{"formula": "Li4GeO4 (lithium orthogermanate)", "sg": "Cmcm", "xc": "HSE06", "calculated least direct gap [eV]": 6.19}